Simulation summary

InSbAl2N4 (Pm)
functional: PET-MAD-S 1.6 (machine-learned potential)
VRH shear modulus G: 35.81 GPa
Hill-averaged Young's modulus: 98.85 GPa
νH: 0.380
polycrystalline P-wave velocity: 5.875 km/s
isotropic aggregate VS: 2.581 km/s
elastic-constant Debye temperature TD: 365.4 K

VWO5 (I4mm), in the GeWO5 lattice
functional: DFT (PBEsol)
electronic density of states near the Fermi level (within about 0.2 eV): 0.303 states/eV per atom

W2Te3S, sheet
functional: DFT (PBEsol)
remark: doubtful
CBM depth below vacuum: 3.43 eV

ordered Hg0.5Zn0.5O (P3m1)
functional: SevenNet-l3i5 (machine-learned potential)
average volume per atom: 15.2 Å^3/atom

PbGe7 (P3m1)
functional: SCAN
electronic density of states near the Fermi level (within about 0.2 eV): 0.113 states/eV per atom

CuGe2Zn3O6 (P4mm), at p = 6 GPa
functional: rev-vdW-DF2
remark: doubtful
electronic density of states near the Fermi level (within about 0.4 eV): 0.152 states/eV per atom

Fe2CoPd2Ni (Amm2)
functional: EAM (force field)
VRH shear modulus G: 50.87 GPa
Hill-averaged Young's modulus: 138.0 GPa
νH: 0.357
polycrystalline P-wave velocity: 4.865 km/s
isotropic aggregate VS: 2.296 km/s
elastic-constant Debye temperature TD: 329.9 K

GaAlBAs3 (P3m1)
functional: PET-MAD-S 1.6 (machine-learned potential)
VRH shear modulus G: 53.38 GPa
Hill-averaged Young's modulus: 131.2 GPa
elastic tensor component C11: 148.6 GPa
elastic tensor component C12: 45.38 GPa
elastic tensor component C13: 34.37 GPa
elastic tensor component C33: 206.7 GPa

ordered Hg0.5Zn0.5S (P3m1), under biaxial strain of -0.8% in the (0001) plane
functional: Stillinger-Weber (force field)
average volume per atom: 22.1 Å^3/atom

Bi2S3, freestanding sheet, strained +3.6% along both in-plane axes
functional: DFT (PBEsol)
average nearest-neighbor distance: 2.794 Å
thickness between the outermost atoms: 6.314 Å
minimum first-shell distance around S: 2.746 Å
longest S bond length in the first coordination shell: 2.985 Å

chalcopyrite ZnSnP2 (I-42d)
functional: r2SCAN meta-GGA
calculated Eg^dir: 1.266 eV
experimental value: band gap = 1.66 eV (298 K, direct)

KYS2 (R-3m), +3% uniaxial strain along [1-100]
functional: DFT (PBE)
E_strain: 5.418 meV atom⁻¹
uniaxial tensile stress (negative in compression): 2.260 GPa